Computed values

Mg2PbO4 in C2/m
functional: CAM-B3LYP
calculated lowest direct bandgap: 5.963 eV
median photon energy hν for optical transitions: 12.30 eV

BeMg2SeTe2 in Imm2, +2.4% biaxial strain in the (010) plane, other dimensions held
functional: DFT-HSE06
calculated lowest direct bandgap: 2.698 eV
median photon energy hν for optical transitions: 6.136 eV
ΔE vs. the undeformed cell: 9.656 meV per atom
average in-plane stress (σ_xx + σ_yy)/2 (tensile > 0): 2.286 GPa